formula, system, method, remark, "segregation energy at the most stable site, relative to the most stable site in bulk Cu (negative = bound) [eV]"
C impurity in a Σ3 [1-10](112) symmetric tilt boundary of FCC Cu, solute coverage of 1.6 nm⁻², r2SCAN meta-GGA, this method missed its lab check, -0.57